First-principles data

Formula & System & Method & Remark & Result \\
\hline
orthorhombic (Pca2_1) Hf$_{0.5}$Zr$_{0.5}$O$_{2}$(001) ferroelectric capacitor with N-terminated WN(0001) electrodes at zero bias & 8 cation layers thick, ordered alloy, NiAs-type WN strained to match the film, abrupt interfaces, single domain, polarization relative to cubic fluorite & r²SCAN+rVV10 & the same calculation in HSE06 missed its lab check; the electrode is strained by up to 7.2%; the relaxation didn't fully converge; an electrode reconstructed & Φ$_{n}$ (P pointing away from the interface) 1.19 eV; conduction-band offset from the electrode Fermi level (P toward the interface) 3.14 eV; hole Schottky barrier height with polarization pointing toward the interface 1.51 eV \\
short-circuited Pt(111)/wurtzite AlN(0001)/Pt(111) capacitor & 8 cation planes thick, fcc Pt strained to fit the film, single domain, with 1/3 O added for each outermost cation at its top interface, polarized toward the top interface & RPBE on r²SCAN+rVV10 geometries & the same calculation in HSE06 missed its lab check; an electrode reconstructed; an interface reacted & Φ$_{n}$ (P pointing away from the interface) 3.01 eV; conduction-band offset from the electrode Fermi level (P toward the interface) 1.81 eV; p-type Schottky barrier with polarisation pointing away from the interface 1.29 eV; hole Schottky barrier height with polarization pointing toward the interface 2.49 eV \\
a shorted capacitor of polar (Pca21) Hf0.5Zr0.5O2 (001) between Si-ended CoSi2(001) electrodes & 8 cation planes thick, ordered alloy, fluorite-type CoSi2 strained to fit the film, abrupt single-domain model, polarization counted from cubic fluorite, with 1/2 O removed for each outermost cation at its top interface, polarized away from the top interface & LDA on r²SCAN+rVV10 geometries & the same calculation in HSE06 missed its lab check; the electrode is strained by up to 5.1% & Φ$_{n}$ (P pointing away from the interface) 1.43 eV; conduction-band offset from the electrode Fermi level (P toward the interface) 1.30 eV; p-type Schottky barrier with polarisation pointing away from the interface 2.55 eV; hole Schottky barrier height with polarization pointing toward the interface 2.68 eV \\
orthorhombic (Pca2_1) Hf$_{0.5}$Zr$_{0.5}$O$_{2}$(001) ferroelectric capacitor with Ti-terminated TiN(111) electrodes at zero bias & 8 cation planes thick, ordered alloy, rock-salt TiN strained to fit the film, abrupt single-domain model, polarization counted from cubic fluorite, with Hf in place of all the outermost cations at its top interface, polarized away from the top interface & TASK on r²SCAN+rVV10 geometries & the same calculation in HSE06 missed its lab check; the film became distorted at an interface & Φ$_{n}$ (P pointing away from the interface) 1.03 eV; conduction-band offset from the electrode Fermi level (P toward the interface) 0.49 eV; p-type Schottky barrier with polarisation pointing away from the interface 4.28 eV; hole Schottky barrier height with polarization pointing toward the interface 4.82 eV \\
shorted Mo(110)/w-Al$_{0.67}$Sc$_{0.33}$N(0001)/Al(111) stack, listed bottom/film/top & 8 cation planes thick, ordered alloy with zigzag chains of the rarer cation, bcc Mo and fcc Al strained to fit the film, abrupt single-domain model, polarized away from the top interface & PBEsol on r²SCAN+rVV10 geometries & the same calculation in HSE06 missed its lab check; an electrode reconstructed & Φ$_{n}$ (P pointing away from the interface) 0.77 eV; conduction-band offset from the electrode Fermi level (P toward the interface) 1.20 eV; p-type Schottky barrier with polarisation pointing away from the interface 2.14 eV; hole Schottky barrier height with polarization pointing toward the interface 1.72 eV \\
orthorhombic (Pca2_1) Hf$_{0.5}$Zr$_{0.5}$O$_{2}$(001) ferroelectric capacitor with O-terminated RuO$_{2}$(100) electrodes at zero bias & 8 cation planes thick, ordered alloy, rutile RuO2 strained to fit the film, abrupt single-domain model, polarization counted from cubic fluorite, with 1/2 O added for each outermost cation at its top interface, polarized away from the top interface & r²SCAN+rVV10 & the same calculation in HSE06 missed its lab check; sensitive to spin; the film became distorted at an interface & Φ$_{n}$ (P pointing away from the interface) 4.13 eV; conduction-band offset from the electrode Fermi level (P toward the interface) 2.24 eV; p-type Schottky barrier with polarisation pointing away from the interface 0.49 eV; hole Schottky barrier height with polarization pointing toward the interface 2.38 eV \\
ferroelectric Pca2_1 Hf$_{0.5}$Zr$_{0.5}$O$_{2}$(001) film sandwiched between W(110) electrodes under short-circuit conditions & film of 8 cation layers, cation-ordered alloy, lattice-matched bcc W, sharp interfaces and one domain, cubic fluorite as the P = 0 reference, first metal plane of the top electrode made of Ta, P up, toward the top interface & HSE06 band edges on the r²SCAN+rVV10 line-up & this method missed its lab check & Φ$_{n}$ (P pointing away from the interface) 1.92 eV; conduction-band offset from the electrode Fermi level (P toward the interface) 1.83 eV; p-type Schottky barrier with polarisation pointing away from the interface 3.84 eV; hole Schottky barrier height with polarization pointing toward the interface 3.93 eV \\
a shorted capacitor of tetragonal (P4mm) BaTiO3 (001) between Rh(001) electrodes & 17 cation planes thick, ending in TiO2, fcc Rh strained to fit the film, abrupt single-domain model & PBEsol in Quantum ESPRESSO on r²SCAN+rVV10 geometries & the same calculation in HSE06 missed its lab check; carriers spilled into the film in r2SCAN+rVV10, so barriers and fields reflect a pinned band edge, not the interface & Φ$_{n}$ (P pointing away from the interface) 0.24 eV; conduction-band offset from the electrode Fermi level (P toward the interface) -0.30 eV; p-type Schottky barrier with polarisation pointing away from the interface 1.57 eV; hole Schottky barrier height with polarization pointing toward the interface 2.12 eV \\
shorted MIM capacitor with a wurtzite GaN(0001) layer and SrRuO$_{3}$(001) electrodes (RuO$_{2}$ termination) & thickness 8 cation planes, cubic perovskite SrRuO$_{3}$ lattice-matched to the film, single-domain & HSE06 band edges on the r²SCAN+rVV10 line-up & this method missed its lab check; an electrode reconstructed; an interface reacted; in GaN, electron barriers came out too high and hole barriers too low & Φ$_{n}$ (P pointing away from the interface) 2.01 eV; conduction-band offset from the electrode Fermi level (P toward the interface) 0.78 eV; p-type Schottky barrier with polarisation pointing away from the interface 1.26 eV; hole Schottky barrier height with polarization pointing toward the interface 2.49 eV \\
ferroelectric Pca2_1 HfO$_{2}$(111) film sandwiched between Re(0001) electrodes under short-circuit conditions & 6-cation-layer monodomain film, sharp interfaces, hcp Re electrodes strained to the film lattice, P referenced to cubic fluorite & RPBE on r²SCAN+rVV10 geometries & the same calculation in HSE06 missed its lab check & Φ$_{n}$ (P pointing away from the interface) 1.78 eV; conduction-band offset from the electrode Fermi level (P toward the interface) 1.96 eV; p-type Schottky barrier with polarisation pointing away from the interface 2.76 eV; hole Schottky barrier height with polarization pointing toward the interface 2.58 eV \\
a shorted capacitor of polar (Pca21) Hf0.5Zr0.5O2 (111) between Re(0001) electrodes & 6 cation planes thick, ordered alloy, hcp Re strained to fit the film, abrupt single-domain model, polarization counted from cubic fluorite & HSE06 band edges on the r²SCAN+rVV10 line-up & this method missed its lab check & Φ$_{n}$ (P pointing away from the interface) 2.07 eV; conduction-band offset from the electrode Fermi level (P toward the interface) 2.22 eV; p-type Schottky barrier with polarisation pointing away from the interface 3.68 eV; hole Schottky barrier height with polarization pointing toward the interface 3.52 eV \\
short-circuited LaNiO$_{3}$(001)/HfO$_{2}$(001)/LaNiO$_{3}$(001) capacitor with a polar Pca2_1 film and LaO-terminated electrodes & 8 cation planes, electrodes of cubic perovskite LaNiO$_{3}$ strained to the film lattice, abrupt interfaces and one polar domain, P referenced to centrosymmetric cubic fluorite & PBEsol in Quantum ESPRESSO on r²SCAN+rVV10 geometries & the same calculation in HSE06 missed its lab check; the electrode is strained by up to 6.6%; an electrode reconstructed & Φ$_{n}$ (P pointing away from the interface) 3.03 eV; conduction-band offset from the electrode Fermi level (P toward the interface) 2.72 eV; p-type Schottky barrier with polarisation pointing away from the interface 1.34 eV; hole Schottky barrier height with polarization pointing toward the interface 1.65 eV \\